Relaxed structures from a DFT study of Ni on Si's site at the threading edge (a-type) dislocation in SiC (P63mc)

They can include metastable forms and reference structures, such as a clean host or a free molecule. Learned potentials proposed many of the starting structures, and made any amorphous part.

The defect in the perfect supercell (C240NiSi239, charge +2), relaxed in r2SCAN:
480
Lattice="15.3883 -15.992 0 15.3883 15.992 0 0 0 10.0766" pbc="T T T"
Si 13.836 -13.319 0.004
Si 12.305 -10.656 0.001
Si 15.384 -10.645 0.002
Si 18.47 -10.645 0.001
Si 7.694 -7.997 0
Si 10.77 -7.994 0
Si 13.848 -7.989 0
Si 16.927 -7.988 0
Si 20.006 -7.989 0
Si 6.16 -5.336 0
Si 9.235 -5.332 0
Si 12.312 -5.329 0
Si 15.389 -5.327 0
Si 18.466 -5.327 0
Si 21.543 -5.329 0
Si 24.619 -5.332 0
Si 4.628 -2.677 0.001
Si 7.701 -2.669 0
Si 10.775 -2.666 0
Si 13.851 -2.665 0
Si 16.927 -2.664 0
Si 20.003 -2.665 0
Si 23.079 -2.666 0
Si 26.153 -2.669 0
Si 6.171 -0.004 0.001
Si 9.241 -0.002 0
Si 12.314 -0.001 0
Si 15.389 -0.001 0
Si 18.465 -0.001 0
Si 21.54 -0.001 0
Si 24.614 -0.002 0
Si 27.683 -0.004 0.002
Si 4.63 2.673 0.004
Si 7.703 2.668 0
Si 10.776 2.665 0
Si 13.851 2.664 0
Si 16.927 2.664 0
Si 20.003 2.664 0
Si 23.078 2.665 0
Si 26.152 2.668 0.001
Si 6.162 5.336 0.001
Si 9.237 5.332 0
Si 12.312 5.329 0
Si 15.389 5.328 0
Si 18.465 5.328 0
Si 21.542 5.329 0
Si 24.617 5.332 0
Si 7.696 7.998 0
Si 10.772 7.995 0
Si 13.849 7.992 0
Si 16.927 7.991 0
Si 20.005 7.992 0
Si 12.306 10.656 0
Si 15.387 10.653 0.001
Si 18.468 10.653 0
Si 13.838 13.315 0.002
Si 16.927 13.311 0.004
C 13.845 -13.324 1.886
C 16.927 -13.333 1.871
C 12.308 -10.66 1.888
C 15.387 -10.661 1.889
C 18.468 -10.66 1.889
C 7.693 -7.996 1.888
C 10.771 -7.996 1.888
C 13.849 -7.996 1.889
C 16.927 -7.996 1.889
C 20.005 -7.996 1.889
C 6.154 -5.331 1.888
C 9.232 -5.331 1.889
C 12.31 -5.331 1.889
C 15.388 -5.331 1.889
C 18.466 -5.331 1.889
C 21.544 -5.331 1.889
C 24.622 -5.331 1.889
C 4.616 -2.667 1.888
C 7.694 -2.665 1.889
C 10.771 -2.666 1.889
C 13.849 -2.666 1.889
C 16.927 -2.666 1.889
C 20.005 -2.666 1.889
C 23.083 -2.666 1.889
C 26.16 -2.665 1.889
C 0.006 0.003 1.871
C 3.072 0.004 1.87
C 6.157 0.001 1.888
C 9.233 0 1.888
C 12.31 -0.001 1.889
C 15.388 -0.001 1.889
C 18.466 -0.001 1.889
C 21.544 -0.001 1.889
C 24.621 0 1.889
C 27.698 0.001 1.889
C 4.621 2.668 1.886
C 7.696 2.666 1.888
C 10.773 2.665 1.888
C 13.85 2.665 1.888
C 16.927 2.664 1.888
C 20.004 2.664 1.888
C 23.081 2.665 1.888
C 26.158 2.666 1.888
C 6.158 5.332 1.888
C 9.235 5.331 1.888
C 12.311 5.33 1.888
C 15.388 5.33 1.888
C 18.466 5.33 1.888
C 21.543 5.33 1.888
C 24.62 5.331 1.888
C 7.695 7.997 1.888
C 10.773 7.996 1.888
C 13.85 7.995 1.888
C 16.927 7.994 1.888
C 20.004 7.995 1.888
C 12.312 10.661 1.888
C 15.389 10.659 1.888
C 18.466 10.659 1.888
C 13.85 13.325 1.889
C 16.927 13.322 1.886
Si 15.38 -14.21 2.497
Si 13.842 -11.543 2.517
Si 16.927 -11.54 2.505
Si 9.231 -8.884 2.52
Si 12.308 -8.88 2.519
Si 15.387 -8.877 2.519
Si 18.467 -8.877 2.519
Si 21.547 -8.88 2.519
Si 7.696 -6.221 2.519
Si 10.772 -6.218 2.52
Si 13.849 -6.216 2.52
Si 16.927 -6.215 2.52
Si 20.005 -6.216 2.52
Si 23.082 -6.218 2.52
Si 6.161 -3.558 2.519
Si 9.236 -3.555 2.52
Si 12.312 -3.553 2.52
Si 15.389 -3.552 2.52
Si 18.465 -3.552 2.52
Si 21.542 -3.553 2.52
Si 24.618 -3.555 2.52
Si 1.539 -0.899 2.497
Si 4.624 -0.893 2.504
Si 7.701 -0.891 2.519
Si 10.776 -0.889 2.52
Si 13.851 -0.889 2.52
Si 16.927 -0.888 2.52
Si 20.003 -0.889 2.52
Si 23.079 -0.889 2.52
Si 26.153 -0.891 2.519
Si 29.23 -0.893 2.505
Si 3.087 1.782 2.497
Si 6.165 1.779 2.517
Si 9.239 1.777 2.519
Si 12.314 1.776 2.52
Si 15.389 1.776 2.52
Si 18.465 1.776 2.52
Si 21.541 1.776 2.52
Si 24.615 1.777 2.519
Si 27.689 1.779 2.517
Si 4.624 4.449 2.517
Si 7.7 4.445 2.519
Si 10.775 4.442 2.519
Si 13.851 4.44 2.52
Si 16.927 4.44 2.52
Si 20.003 4.44 2.52
Si 23.079 4.442 2.52
Si 26.154 4.445 2.519
Si 9.235 7.109 2.519
Si 12.311 7.105 2.519
Si 15.388 7.103 2.519
Si 18.466 7.103 2.519
Si 21.543 7.105 2.52
Si 10.77 9.771 2.52
Si 13.848 9.767 2.519
Si 16.927 9.766 2.519
Si 20.007 9.767 2.519
Si 12.305 12.434 2.519
Si 15.386 12.428 2.517
Si 18.469 12.428 2.517
C 15.385 -14.213 4.398
C 16.927 -11.552 4.412
C 13.847 -11.549 4.412
C 9.232 -8.884 4.414
C 12.309 -8.884 4.414
C 15.389 -8.887 4.414
C 18.465 -8.887 4.414
C 21.545 -8.884 4.413
C 7.692 -6.218 4.414
C 10.77 -6.218 4.414
C 13.849 -6.22 4.414
C 16.927 -6.221 4.415
C 20.005 -6.22 4.414
C 23.084 -6.218 4.414
C 6.153 -3.552 4.414
C 9.231 -3.553 4.415
C 12.31 -3.554 4.415
C 15.388 -3.555 4.415
C 18.466 -3.555 4.415
C 21.545 -3.554 4.415
C 24.623 -3.553 4.415
C 1.539 -0.892 4.398
C 4.614 -0.887 4.412
C 7.691 -0.888 4.414
C 10.77 -0.889 4.414
C 13.849 -0.89 4.414
C 16.927 -0.89 4.415
C 20.005 -0.89 4.414
C 23.084 -0.889 4.414
C 26.163 -0.888 4.414
C 29.241 -0.887 4.413
C 3.081 1.779 4.398
C 6.156 1.779 4.412
C 9.234 1.777 4.413
C 12.311 1.776 4.414
C 15.388 1.776 4.414
C 18.466 1.776 4.414
C 21.543 1.776 4.414
C 24.621 1.777 4.413
C 27.698 1.779 4.412
C 4.619 4.443 4.412
C 7.696 4.443 4.413
C 10.773 4.442 4.414
C 13.85 4.441 4.414
C 16.927 4.441 4.414
C 20.005 4.441 4.414
C 23.082 4.442 4.414
C 26.159 4.443 4.414
C 9.234 7.108 4.414
C 12.311 7.107 4.414
C 15.388 7.106 4.414
C 18.466 7.106 4.414
C 21.543 7.107 4.414
C 10.773 9.774 4.414
C 13.85 9.772 4.413
C 16.927 9.771 4.413
C 20.004 9.772 4.413
C 12.313 12.44 4.414
C 15.389 12.437 4.412
C 18.465 12.436 4.412
Si 13.839 -13.32 5.028
Si 16.927 -13.341 4.998
Si 12.303 -10.656 5.036
Si 15.382 -10.659 5.032
Si 18.473 -10.659 5.032
Si 10.768 -7.994 5.038
Si 13.846 -7.994 5.037
Si 16.927 -7.994 5.038
Si 20.008 -7.994 5.037
Si 6.154 -5.334 5.037
Si 9.232 -5.331 5.038
Si 12.309 -5.33 5.038
Si 15.388 -5.329 5.039
Si 18.466 -5.329 5.039
Si 21.545 -5.33 5.038
Si 24.622 -5.331 5.038
Si 4.614 -2.672 5.032
Si 7.695 -2.666 5.038
Si 10.773 -2.665 5.038
Si 13.85 -2.665 5.039
Si 16.927 -2.665 5.039
Si 20.004 -2.665 5.039
Si 23.081 -2.665 5.039
Si 26.159 -2.666 5.038
Si 0.013 0.008 4.998
Si 3.065 0.007 4.997
Si 6.16 0.005 5.032
Si 9.236 0.001 5.037
Si 12.312 0 5.038
Si 15.389 -0.001 5.038
Si 18.465 -0.001 5.038
Si 21.542 0 5.038
Si 24.618 0.001 5.037
Si 27.694 0.005 5.032
Si 4.628 2.672 5.028
Si 7.703 2.669 5.036
Si 10.777 2.666 5.037
Si 13.851 2.664 5.038
Si 16.927 2.663 5.038
Si 20.003 2.664 5.038
Si 23.078 2.666 5.037
Si 26.151 2.669 5.036
Si 6.163 5.336 5.036
Si 9.239 5.333 5.037
Si 12.313 5.329 5.038
Si 15.389 5.327 5.038
Si 18.465 5.327 5.038
Si 21.541 5.329 5.038
Si 24.616 5.333 5.037
Si 7.698 7.998 5.038
Si 10.775 7.995 5.037
Si 13.85 7.991 5.037
Si 16.927 7.99 5.037
Si 20.004 7.991 5.037
Si 23.08 7.995 5.038
Si 12.312 10.658 5.037
Si 15.388 10.652 5.036
Si 18.466 10.652 5.036
Si 13.851 13.32 5.032
Si 16.927 13.314 5.028
C 13.842 -13.322 6.921
C 16.927 -13.296 6.913
C 12.308 -10.659 6.925
C 15.393 -10.664 6.922
C 18.462 -10.664 6.922
C 7.693 -7.994 6.926
C 10.77 -7.995 6.926
C 13.851 -7.999 6.926
C 16.927 -7.999 6.927
C 20.003 -7.999 6.926
C 6.154 -5.327 6.925
C 9.232 -5.33 6.927
C 12.311 -5.332 6.927
C 15.388 -5.332 6.927
C 18.466 -5.332 6.927
C 21.543 -5.332 6.927
C 24.623 -5.33 6.927
C 4.616 -2.66 6.921
C 7.692 -2.664 6.926
C 10.771 -2.666 6.927
C 13.849 -2.667 6.927
C 16.927 -2.667 6.927
C 20.005 -2.666 6.927
C 23.084 -2.666 6.927
C 26.163 -2.664 6.927
C 3.102 -0.015 6.913
C 6.15 -0.002 6.921
C 9.229 -0.001 6.926
C 12.309 -0.001 6.926
C 15.388 -0.001 6.927
C 18.466 -0.001 6.927
C 21.545 -0.001 6.927
C 24.625 -0.001 6.926
C 27.705 -0.002 6.922
C 30.753 -0.015 6.915
C 4.624 2.67 6.921
C 7.697 2.667 6.925
C 10.773 2.665 6.926
C 13.85 2.664 6.926
C 16.927 2.664 6.927
C 20.005 2.664 6.926
C 23.081 2.665 6.926
C 26.157 2.666 6.925
C 6.158 5.333 6.925
C 9.235 5.332 6.926
C 12.311 5.33 6.926
C 15.388 5.329 6.926
C 18.466 5.329 6.926
C 21.543 5.33 6.926
C 24.62 5.332 6.926
C 7.695 7.997 6.926
C 10.773 7.998 6.926
C 13.85 7.995 6.926
C 16.927 7.994 6.926
C 20.005 7.995 6.926
C 12.312 10.665 6.926
C 15.388 10.658 6.925
C 18.466 10.658 6.925
C 13.85 13.332 6.922
C 16.927 13.317 6.921
Ni 1.539 0.89 7.526
Si 12.292 -12.428 7.558
Si 15.355 -12.433 7.573
Si 18.5 -12.433 7.573
Si 10.764 -9.768 7.558
Si 13.838 -9.769 7.561
Si 16.927 -9.768 7.561
Si 20.016 -9.769 7.561
Si 9.23 -7.107 7.558
Si 12.307 -7.106 7.559
Si 15.387 -7.105 7.559
Si 18.467 -7.105 7.559
Si 21.547 -7.106 7.559
Si 4.614 -4.454 7.561
Si 7.695 -4.444 7.559
Si 10.772 -4.442 7.559
Si 13.85 -4.441 7.559
Si 16.927 -4.441 7.559
Si 20.005 -4.441 7.559
Si 23.082 -4.442 7.559
Si 26.159 -4.444 7.559
Si 3.064 -1.809 7.573
Si 6.159 -1.779 7.561
Si 9.236 -1.778 7.559
Si 12.312 -1.777 7.559
Si 15.389 -1.777 7.559
Si 18.465 -1.777 7.559
Si 21.542 -1.777 7.559
Si 24.619 -1.778 7.559
Si 27.695 -1.779 7.561
Si 4.637 0.916 7.573
Si 7.703 0.896 7.561
Si 10.775 0.89 7.559
Si 13.851 0.888 7.558
Si 16.927 0.887 7.558
Si 20.003 0.888 7.558
Si 23.079 0.89 7.559
Si 26.151 0.896 7.561
Si 29.218 0.916 7.574
Si 6.174 3.564 7.557
Si 9.242 3.557 7.558
Si 12.314 3.553 7.558
Si 15.389 3.551 7.558
Si 18.465 3.551 7.558
Si 21.54 3.553 7.558
Si 24.613 3.557 7.558
Si 7.702 6.224 7.558
Si 10.776 6.22 7.558
Si 13.851 6.215 7.558
Si 16.927 6.214 7.558
Si 20.003 6.215 7.558
Si 23.078 6.219 7.558
Si 9.235 8.886 7.558
Si 12.313 8.881 7.559
Si 15.388 8.875 7.558
Si 18.466 8.875 7.558
Si 21.541 8.881 7.559
Si 13.852 11.538 7.561
Si 16.927 11.529 7.557
Si 15.402 14.183 7.573
C 1.538 0.889 9.445
C 12.307 -12.437 9.45
C 15.38 -12.431 9.453
C 18.474 -12.431 9.453
C 10.77 -9.772 9.452
C 13.847 -9.771 9.452
C 16.927 -9.773 9.453
C 20.008 -9.771 9.452
C 9.232 -7.107 9.452
C 12.31 -7.108 9.452
C 15.388 -7.108 9.453
C 18.466 -7.108 9.453
C 21.545 -7.107 9.452
C 4.616 -4.445 9.452
C 7.694 -4.442 9.453
C 10.771 -4.443 9.453
C 13.849 -4.443 9.453
C 16.927 -4.443 9.453
C 20.005 -4.443 9.453
C 23.083 -4.443 9.453
C 26.16 -4.442 9.453
C 3.08 -1.787 9.452
C 6.155 -1.777 9.453
C 9.233 -1.777 9.453
C 12.31 -1.777 9.453
C 15.388 -1.778 9.453
C 18.466 -1.778 9.453
C 21.544 -1.778 9.453
C 24.621 -1.777 9.453
C 27.699 -1.777 9.453
C 4.627 0.892 9.452
C 7.697 0.89 9.452
C 10.772 0.888 9.452
C 13.849 0.888 9.452
C 16.927 0.887 9.453
C 20.005 0.888 9.453
C 23.082 0.888 9.452
C 26.157 0.89 9.452
C 29.228 0.892 9.453
C 6.159 3.556 9.45
C 9.235 3.554 9.452
C 12.311 3.553 9.452
C 15.388 3.553 9.452
C 18.466 3.553 9.452
C 21.543 3.553 9.452
C 24.62 3.554 9.452
C 7.696 6.22 9.452
C 10.773 6.219 9.452
C 13.85 6.218 9.452
C 16.927 6.218 9.452
C 20.004 6.218 9.452
C 23.081 6.219 9.452
C 9.234 8.885 9.452
C 12.311 8.884 9.452
C 15.389 8.883 9.452
C 18.466 8.883 9.452
C 21.543 8.884 9.452
C 13.85 11.547 9.452
C 16.927 11.546 9.45
C 15.386 14.204 9.453
Si 16.927 -13.29 10.053
Si 3.109 -0.018 10.053
Si 30.745 -0.018 10.054

The defect in the perfect supercell (C240NiSi239, charge +2), relaxed in r2SCAN:
480
Lattice="15.3883 -15.992 0 15.3883 15.992 0 0 0 10.0766" pbc="T T T"
Si 13.862 -13.294 0.018
Si 16.914 -13.295 0.017
Si 12.314 -10.65 0.002
Si 18.462 -10.651 0.002
Si 15.388 -10.64 0.001
Si 7.696 -7.998 -0.001
Si 10.774 -7.993 0
Si 13.849 -7.987 0
Si 16.927 -7.987 0
Si 20.002 -7.993 0
Si 6.163 -5.336 0
Si 9.237 -5.332 -0.001
Si 12.312 -5.327 -0.001
Si 15.388 -5.326 -0.001
Si 18.465 -5.327 -0.001
Si 21.539 -5.332 -0.001
Si 24.613 -5.336 0
Si 4.635 -2.676 0.001
Si 7.703 -2.669 0
Si 10.775 -2.665 -0.001
Si 13.85 -2.663 -0.001
Si 16.926 -2.664 -0.001
Si 20.001 -2.665 -0.001
Si 23.073 -2.669 0
Si 26.141 -2.676 0.001
Si 3.098 -0.028 0.017
Si 6.163 -0.008 0.002
Si 9.236 -0.002 0
Si 12.312 0 -0.001
Si 15.388 0.001 -0.001
Si 18.465 0 -0.001
Si 21.54 -0.002 0
Si 24.613 -0.008 0.002
Si 27.678 -0.028 0.018
Si 4.62 2.667 0.001
Si 7.697 2.666 -0.001
Si 10.773 2.665 -0.001
Si 13.85 2.665 -0.001
Si 16.927 2.665 -0.001
Si 20.003 2.665 -0.001
Si 23.08 2.666 0
Si 26.156 2.667 0.002
Si 6.156 5.331 -0.001
Si 9.233 5.331 -0.001
Si 12.311 5.329 -0.001
Si 15.388 5.329 -0.001
Si 18.465 5.329 -0.001
Si 21.543 5.331 -0.001
Si 24.62 5.331 0
Si 7.692 7.994 -0.001
Si 10.769 7.995 0
Si 13.849 7.993 -0.001
Si 16.927 7.993 -0.001
Si 20.008 7.994 0
Si 12.299 10.658 0.002
Si 15.388 10.656 0.001
Si 18.477 10.658 0.002
Si 13.815 13.321 0.017
Si 16.961 13.321 0.017
C 13.845 -13.319 1.891
C 16.931 -13.319 1.89
C 12.309 -10.66 1.888
C 15.388 -10.659 1.889
C 18.467 -10.66 1.887
C 7.694 -7.997 1.887
C 10.771 -7.996 1.887
C 13.849 -7.995 1.888
C 16.927 -7.995 1.888
C 20.005 -7.996 1.888
C 6.156 -5.332 1.888
C 9.233 -5.331 1.888
C 12.31 -5.33 1.888
C 15.388 -5.33 1.888
C 18.466 -5.33 1.888
C 21.543 -5.331 1.888
C 24.62 -5.332 1.888
C 4.618 -2.667 1.888
C 7.695 -2.666 1.888
C 10.772 -2.665 1.888
C 13.849 -2.665 1.888
C 16.927 -2.665 1.888
C 20.004 -2.665 1.888
C 23.081 -2.666 1.888
C 26.158 -2.667 1.889
C -0.001 0 1.897
C 3.086 0 1.89
C 6.157 0 1.887
C 9.233 0 1.887
C 12.31 0 1.887
C 15.388 0 1.887
C 18.466 0 1.887
C 21.543 0 1.887
C 24.619 0 1.888
C 27.69 0 1.891
C 4.617 2.665 1.886
C 7.694 2.666 1.887
C 10.772 2.666 1.887
C 13.849 2.666 1.887
C 16.927 2.666 1.887
C 20.004 2.666 1.887
C 23.082 2.666 1.887
C 26.159 2.665 1.887
C 6.155 5.33 1.887
C 9.233 5.331 1.887
C 12.311 5.331 1.887
C 15.388 5.331 1.887
C 18.465 5.331 1.887
C 21.543 5.331 1.887
C 24.621 5.33 1.887
C 7.694 7.995 1.887
C 10.772 7.995 1.887
C 13.849 7.996 1.887
C 16.927 7.996 1.887
C 20.004 7.995 1.887
C 12.309 10.659 1.887
C 15.388 10.66 1.886
C 18.467 10.659 1.887
C 13.845 13.319 1.89
C 16.931 13.319 1.89
Si 15.388 -14.176 2.504
Si 13.845 -11.531 2.524
Si 16.93 -11.531 2.524
Si 9.232 -8.883 2.519
Si 12.309 -8.877 2.52
Si 15.388 -8.874 2.521
Si 18.467 -8.877 2.52
Si 21.544 -8.883 2.519
Si 7.697 -6.221 2.519
Si 10.773 -6.217 2.519
Si 13.849 -6.214 2.52
Si 16.927 -6.214 2.52
Si 20.003 -6.217 2.519
Si 23.079 -6.221 2.52
Si 6.164 -3.559 2.52
Si 9.237 -3.555 2.519
Si 12.312 -3.552 2.519
Si 15.388 -3.551 2.519
Si 18.464 -3.552 2.519
Si 21.538 -3.555 2.52
Si 24.612 -3.559 2.521
Si 1.572 -0.908 2.503
Si 4.634 -0.895 2.524
Si 7.702 -0.89 2.52
Si 10.775 -0.888 2.519
Si 13.85 -0.888 2.519
Si 16.926 -0.888 2.519
Si 20.001 -0.889 2.519
Si 23.074 -0.89 2.52
Si 26.142 -0.895 2.524
Si 29.203 -0.908 2.504
Si 3.088 1.783 2.519
Si 6.163 1.778 2.519
Si 9.237 1.777 2.519
Si 12.312 1.777 2.519
Si 15.388 1.776 2.519
Si 18.464 1.777 2.519
Si 21.54 1.777 2.519
Si 24.613 1.778 2.519
Si 27.688 1.783 2.52
Si 4.621 4.447 2.519
Si 7.697 4.443 2.519
Si 10.773 4.441 2.519
Si 13.85 4.44 2.519
Si 16.927 4.44 2.519
Si 20.003 4.441 2.519
Si 23.079 4.443 2.519
Si 26.155 4.447 2.519
Si 9.232 7.106 2.519
Si 12.31 7.104 2.519
Si 15.388 7.103 2.519
Si 18.466 7.104 2.519
Si 21.544 7.106 2.519
Si 10.766 9.767 2.52
Si 13.847 9.765 2.519
Si 16.929 9.765 2.519
Si 20.01 9.767 2.52
Si 12.296 12.425 2.524
Si 15.388 12.425 2.519
Si 18.48 12.425 2.524
C 15.388 -14.218 4.402
C 13.849 -11.548 4.415
C 16.927 -11.548 4.415
C 9.233 -8.885 4.413
C 12.311 -8.884 4.414
C 15.388 -8.883 4.414
C 18.465 -8.884 4.414
C 21.543 -8.885 4.413
C 7.694 -6.22 4.413
C 10.772 -6.22 4.413
C 13.849 -6.219 4.414
C 16.927 -6.219 4.414
C 20.004 -6.219 4.413
C 23.082 -6.22 4.413
C 6.156 -3.554 4.413
C 9.233 -3.554 4.413
C 12.31 -3.554 4.413
C 15.388 -3.554 4.413
C 18.466 -3.554 4.413
C 21.543 -3.554 4.414
C 24.62 -3.555 4.414
C 1.536 -0.887 4.402
C 4.618 -0.89 4.415
C 7.694 -0.889 4.413
C 10.771 -0.889 4.413
C 13.849 -0.888 4.413
C 16.927 -0.888 4.413
C 20.005 -0.889 4.413
C 23.082 -0.889 4.414
C 26.158 -0.89 4.415
C 29.24 -0.887 4.402
C 3.079 1.778 4.41
C 6.156 1.777 4.412
C 9.233 1.777 4.413
C 12.31 1.777 4.413
C 15.388 1.777 4.413
C 18.466 1.777 4.413
C 21.543 1.777 4.413
C 24.62 1.777 4.413
C 27.697 1.778 4.411
C 4.616 4.443 4.412
C 7.694 4.442 4.413
C 10.772 4.442 4.413
C 13.849 4.442 4.413
C 16.927 4.442 4.413
C 20.004 4.442 4.413
C 23.082 4.442 4.413
C 26.16 4.443 4.413
C 9.233 7.108 4.413
C 12.31 7.107 4.413
C 15.388 7.107 4.413
C 18.466 7.107 4.413
C 21.543 7.108 4.413
C 10.771 9.773 4.413
C 13.849 9.772 4.412
C 16.927 9.772 4.412
C 20.005 9.773 4.413
C 12.308 12.437 4.415
C 15.388 12.436 4.411
C 18.468 12.437 4.415
Si 13.842 -13.321 5.026
Si 16.934 -13.321 5.026
Si 12.305 -10.656 5.037
Si 15.388 -10.653 5.038
Si 18.471 -10.656 5.037
Si 7.693 -7.996 5.037
Si 10.77 -7.994 5.037
Si 13.848 -7.991 5.038
Si 16.928 -7.991 5.038
Si 20.006 -7.994 5.037
Si 6.158 -5.334 5.037
Si 9.234 -5.331 5.037
Si 12.31 -5.329 5.038
Si 15.388 -5.328 5.038
Si 18.465 -5.329 5.038
Si 21.542 -5.331 5.038
Si 24.619 -5.334 5.037
Si 4.623 -2.669 5.038
Si 7.698 -2.666 5.037
Si 10.774 -2.665 5.037
Si 13.85 -2.664 5.037
Si 16.926 -2.664 5.038
Si 20.002 -2.665 5.038
Si 23.078 -2.666 5.038
Si 26.153 -2.669 5.038
Si 0 0 5.01
Si 3.086 0.003 5.026
Si 6.163 0.001 5.037
Si 9.237 0.001 5.037
Si 12.312 0 5.037
Si 15.388 0 5.037
Si 18.464 0 5.037
Si 21.539 0.001 5.037
Si 24.613 0.001 5.037
Si 27.69 0.003 5.027
Si 4.625 2.67 5.034
Si 7.699 2.667 5.036
Si 10.774 2.665 5.037
Si 13.85 2.664 5.037
Si 16.926 2.664 5.037
Si 20.002 2.665 5.037
Si 23.077 2.667 5.037
Si 26.151 2.67 5.035
Si 6.16 5.333 5.037
Si 9.235 5.33 5.037
Si 12.312 5.328 5.037
Si 15.388 5.327 5.037
Si 18.465 5.328 5.037
Si 21.541 5.33 5.037
Si 24.617 5.333 5.037
Si 7.695 7.996 5.037
Si 10.772 7.993 5.037
Si 13.849 7.99 5.036
Si 16.927 7.99 5.036
Si 20.004 7.993 5.037
Si 12.309 10.654 5.037
Si 15.388 10.651 5.034
Si 18.468 10.654 5.037
Si 13.848 13.317 5.026
Si 16.928 13.317 5.026
C 13.853 -13.326 6.924
C 16.923 -13.326 6.923
C 12.311 -10.662 6.926
C 15.388 -10.66 6.926
C 18.465 -10.662 6.926
C 7.694 -7.997 6.926
C 10.772 -7.997 6.926
C 13.849 -7.996 6.926
C 16.927 -7.996 6.926
C 20.004 -7.997 6.926
C 6.156 -5.331 6.926
C 9.233 -5.331 6.926
C 12.31 -5.331 6.926
C 15.388 -5.33 6.926
C 18.465 -5.331 6.926
C 21.543 -5.331 6.926
C 24.62 -5.331 6.926
C 4.618 -2.667 6.925
C 7.695 -2.666 6.926
C 10.772 -2.665 6.926
C 13.849 -2.665 6.926
C 16.927 -2.665 6.926
C 20.004 -2.665 6.926
C 23.081 -2.666 6.926
C 26.158 -2.666 6.926
C 0 0 6.909
C 3.076 -0.004 6.923
C 6.154 -0.001 6.926
C 9.232 0 6.926
C 12.31 0 6.926
C 15.388 0 6.926
C 18.466 0 6.926
C 21.544 0 6.926
C 24.622 -0.001 6.926
C 27.7 -0.004 6.924
C 4.615 2.665 6.923
C 7.694 2.665 6.925
C 10.771 2.665 6.926
C 13.849 2.665 6.926
C 16.927 2.665 6.926
C 20.005 2.665 6.926
C 23.082 2.665 6.925
C 26.16 2.665 6.924
C 6.155 5.33 6.925
C 9.233 5.331 6.926
C 12.31 5.331 6.925
C 15.388 5.331 6.925
C 18.466 5.331 6.926
C 21.543 5.331 6.926
C 24.621 5.33 6.925
C 7.694 7.996 6.926
C 10.772 7.996 6.926
C 13.849 7.996 6.925
C 16.927 7.996 6.925
C 20.004 7.996 6.926
C 12.31 10.662 6.926
C 15.388 10.662 6.923
C 18.466 10.662 6.926
C 13.847 13.329 6.923
C 16.929 13.329 6.923
Si 12.304 -12.435 7.55
Si 18.472 -12.435 7.55
Si 1.538 0.888 7.526
Si 4.623 0.892 7.55
Si 26.153 0.892 7.55
Si 29.238 0.888 7.526
Si 13.849 11.542 7.55
Si 16.927 11.542 7.55
Si 15.388 14.215 7.527
Si 15.388 -12.427 7.551
Si 10.768 -9.771 7.556
Si 13.847 -9.766 7.556
Si 16.929 -9.767 7.556
Si 20.008 -9.771 7.556
Si 9.232 -7.107 7.557
Si 12.309 -7.104 7.557
Si 15.388 -7.103 7.557
Si 18.467 -7.104 7.557
Si 21.544 -7.108 7.557
Si 4.62 -4.447 7.556
Si 7.697 -4.444 7.557
Si 10.773 -4.441 7.557
Si 13.849 -4.44 7.557
Si 16.927 -4.44 7.557
Si 20.003 -4.441 7.557
Si 23.079 -4.444 7.557
Si 26.156 -4.447 7.556
Si 3.087 -1.783 7.551
Si 6.162 -1.778 7.556
Si 9.236 -1.777 7.557
Si 12.312 -1.776 7.557
Si 15.388 -1.776 7.557
Si 18.464 -1.776 7.557
Si 21.54 -1.777 7.557
Si 24.614 -1.778 7.556
Si 27.689 -1.783 7.551
Si 7.698 0.89 7.556
Si 10.774 0.889 7.557
Si 13.85 0.888 7.557
Si 16.926 0.889 7.557
Si 20.002 0.889 7.557
Si 23.078 0.89 7.556
Si 6.16 3.556 7.555
Si 9.236 3.554 7.556
Si 12.312 3.553 7.557
Si 15.388 3.552 7.557
Si 18.464 3.553 7.557
Si 21.54 3.554 7.556
Si 24.616 3.556 7.555
Si 7.696 6.219 7.556
Si 10.773 6.217 7.556
Si 13.85 6.216 7.556
Si 16.927 6.216 7.556
Si 20.003 6.217 7.556
Si 23.08 6.219 7.556
Si 9.232 8.882 7.557
Si 12.311 8.88 7.556
Si 15.388 8.878 7.555
Si 18.465 8.88 7.556
Si 21.544 8.882 7.557
C 12.313 -12.446 9.447
C 15.388 -12.428 9.448
C 18.463 -12.446 9.446
C 3.086 -1.782 9.448
C 27.69 -1.782 9.449
C 1.559 0.901 9.445
C 4.609 0.89 9.446
C 26.168 0.89 9.447
C 29.218 0.901 9.446
C 6.152 3.552 9.45
C 15.388 8.887 9.45
C 13.854 11.555 9.446
C 16.922 11.555 9.446
C 15.388 14.189 9.445
C 10.774 -9.778 9.451
C 13.849 -9.77 9.451
C 16.927 -9.77 9.451
C 20.002 -9.778 9.45
C 9.234 -7.11 9.451
C 12.31 -7.107 9.452
C 15.388 -7.106 9.452
C 18.466 -7.107 9.452
C 21.542 -7.11 9.451
C 4.619 -4.444 9.451
C 7.695 -4.444 9.451
C 10.772 -4.442 9.451
C 13.849 -4.442 9.452
C 16.927 -4.442 9.452
C 20.004 -4.442 9.452
C 23.081 -4.444 9.452
C 26.157 -4.444 9.451
C 6.158 -1.779 9.451
C 9.233 -1.777 9.451
C 12.31 -1.776 9.451
C 15.388 -1.776 9.452
C 18.466 -1.776 9.452
C 21.543 -1.777 9.452
C 24.618 -1.779 9.451
C 7.689 0.889 9.45
C 10.77 0.889 9.451
C 13.849 0.889 9.451
C 16.927 0.889 9.451
C 20.007 0.889 9.451
C 23.087 0.889 9.451
C 9.232 3.554 9.451
C 12.31 3.554 9.451
C 15.388 3.555 9.451
C 18.466 3.554 9.451
C 21.544 3.554 9.451
C 24.624 3.552 9.45
C 7.693 6.218 9.451
C 10.772 6.22 9.451
C 13.849 6.221 9.451
C 16.927 6.221 9.451
C 20.004 6.22 9.451
C 23.084 6.218 9.451
C 9.232 8.883 9.451
C 12.313 8.888 9.45
C 18.463 8.888 9.45
C 21.544 8.883 9.451
Ni 0 -0.002 10.063
